* KCa2TaO5 [Immm]: GGA-PBEsol E_form -2.86 eV/atom
* MoRh [P4/mmm]: r²SCAN bulk elastic modulus 290 GPa
* orthorhombic Sc2YN3 [Cmcm]: GGA-PBEsol E_form -1.93 eV/atom
* tetragonal TaAuNi2 [I4/mmm]: GGA-PBEsol Debye temperature from elastic wave velocities 299.1 K
* trigonal Pt2NiSi6 [P-3m1]: mBEEF volume per atom 14.8 Å^3/atom
* hexagonal Hf6PtAl2 [P-62m]: r²SCAN+SOC mean density of states in a window of roughly ±0.2 eV centred on E_F 0.745 states/eV per atom
* tetragonal VPtAl2 [P4/mmm]: GGA-PBEsol (remark: without LO-TO splitting) maximum zone-center phonon frequency (no LO-TO splitting) 371 cm^-1
* tetragonal TiPd5Si4 [P4/mmm]: HSE volume per atom 14.3 Å^3/atom